[DFT (PBE)] (100) Ru3RhCo2Al6 surface [P2/m, monoclinic], 12.4 Å film (remark: doubtful: it includes the strain energy of another functional's geometry): surface energy per unit area = 2.39 J m-2
[AM05] Zr2CN [P4/mmm], (110) surface, 4.7 Å film (remark: doubtful: it includes the strain energy of another functional's geometry): surface energy per unit area = 1.80 J m-2
[DFT (PBE)] NiSi [Pmmn], (010) surface, 11.4 Å film (remark: doubtful: it includes the strain energy of another functional's geometry): surface energy per unit area = 1.60 J m-2
[DFT-LDA] (11-20) ordered In0.5Ga0.5As surface [P3m1, trigonal], 4.1 Å film (remark: doubtful: it includes the strain energy of another functional's geometry): surface energy per unit area = 0.53 J m-2
[DFT-LDA] (11-20) NaCrSe2 surface [R-3m, rhombohedral], 5.7 Å film (remark: doubtful: it includes the strain energy of another functional's geometry): surface energy per unit area = 0.89 J m-2
[PET-OMAD-S (machine-learned potential)] (11-20) NbGeCSi surface [P3m1, trigonal], 7.3 Å film: surface energy per unit area = 1.08 J m-2
[DFT (PBE)] (001) MnFe2Co2 surface [C2/m, monoclinic], 13.6 Å film: surface energy per unit area = 2.51 J m-2
[PET-OMat-S (machine-learned potential)] (0001) hcp zirconium surface, 7.8 Å film: surface energy per unit area = 1.90 J m-2 [observed: Zr (α (hcp), P63/mmc): mean surface energy 1.9 J/m²]
[PET-OMat-S (machine-learned potential)] (010) TlTaS3 surface [Pnma, orthorhombic], 5.3 Å film: surface energy per unit area = 0.27 J m-2
[DFT (PBE)] (110) cubic sodium bismuthide surface, 8.1 Å film (remark: doubtful: it includes the strain energy of another functional's geometry): surface energy per unit area = 0.39 J m-2
[DFT-LDA] TiSi [Cmmm], (100) surface, 5.5 Å film (remark: doubtful: it includes the strain energy of another functional's geometry): surface energy per unit area = 2.04 J m-2
[DFT (PBEsol)] B2 RuTi [Pm-3m], (110) surface, 4.3 Å film: surface energy per unit area = 2.64 J m-2
[WC] (010) In2GaP3 surface [Imm2, orthorhombic], 6.1 Å film (remark: doubtful: it includes the strain energy of another functional's geometry): surface energy per unit area = 0.82 J m-2
[MACE-MPA-0 (machine-learned potential)] (001) Hf2TaC3 surface [I4/mmm, tetragonal], 13.7 Å film: surface energy per unit area = 2.07 J m-2
[LAK] LiI [Fm-3m], (110) surface, 8.4 Å film (remark: doubtful: it includes the strain energy of another functional's geometry): surface energy per unit area = 0.17 J m-2
[SevenNet-l3i5 (machine-learned potential)] (110) L21 ZrCu2Al surface, 8.7 Å film: surface energy per unit area = 1.51 J m-2
[MACE-MPA-0 (machine-learned potential)] (110) CrTiCN surface [P4/mmm, tetragonal], 4.2 Å film: surface energy per unit area = 1.46 J m-2
[MACE-MPA-0 (machine-learned potential)] (110) TiMnGa2 surface [Pmmm, orthorhombic], 8.8 Å film: surface energy per unit area = 1.28 J m-2
[r²SCAN+rVV10] (100) Ba3Al2Si2 surface [Immm, orthorhombic], 8.5 Å film (remark: doubtful: it includes the strain energy of another functional's geometry): surface energy per unit area = 0.90 J m-2
[EAM (force field)] (001) Ni2Cu3 surface [C2/m, monoclinic], 7.9 Å film: surface energy per unit area = 2.86 J m-2
[vdW-DF-cx] (10-10) hafnium indium carbide MAX phase surface, 14.4 Å film (remark: doubtful: it includes the strain energy of another functional's geometry): surface energy per unit area = 2.80 J m-2
[r²SCAN+D3(BJ)-ATM] (100) ordered In0.5Ga0.5Sb surface [Pmn2_1, orthorhombic], 8.9 Å film: surface energy per unit area = 0.56 J m-2
[r2SCAN meta-GGA] NbAl5 [P6322], (10-10) surface, 4.3 Å film: surface energy per unit area = 1.83 J m-2
[r2SCAN meta-GGA] (001) Rb5H4Cl surface [I4/mmm, tetragonal], 12.4 Å film (remark: doubtful: it includes the strain energy of another functional's geometry): surface energy per unit area = 0.11 J m-2
[DFT (PBEsol)] (100) GeSiN2O surface [P2_1, monoclinic], 4.8 Å film: surface energy per unit area = 1.68 J m-2
[r²SCAN+rVV10] zinc-blende ZnS [F-43m], (110) surface, 7.6 Å film (remark: doubtful: it includes the strain energy of another functional's geometry): surface energy per unit area = 0.67 J m-2
[DFT (PBEsol)] Pd2Si [P-62m], (10-10) surface, 22.2 Å film (remark: doubtful: it includes the strain energy of another functional's geometry): surface energy per unit area = 1.82 J m-2
[PW91] (111) L12 Ni3Fe surface, 8.1 Å film (remark: doubtful: it includes the strain energy of another functional's geometry): surface energy per unit area = 1.96 J m-2
[revPBE+D3(BJ)] (111) SrBi3 surface [Pm-3m, cubic], 5.8 Å film (remark: doubtful: it includes the strain energy of another functional's geometry): surface energy per unit area = 0.78 J m-2
[DFT (PBEsol)] (11-20) FeCo6 surface [R-3m, rhombohedral], 3.7 Å film: surface energy per unit area = 2.88 J m-2
[PET-OMat-S (machine-learned potential)] (11-20) ordered In0.5Ga0.5P surface [R-3m, rhombohedral], 7.6 Å film: surface energy per unit area = 0.39 J m-2
[PET-OMat-S (machine-learned potential)] (11-20) CoNiGe2Si2 surface [R3m, rhombohedral], 7.8 Å film: surface energy per unit area = 1.14 J m-2